{"formula": "a-InGaZnO₄ at a low density of 5.53 g/cm³", "case": "Ga atom (bonded to 4 O at 1.84 to 1.89 Å), melt-quench model no. 6, without defects", "xc": "LAK on r2SCAN geometries", "remark": "such values missed their lab check; a learned potential made the glass", "⁷¹Ga quadrupolar coupling constant C_Q [MHz]": 19.7}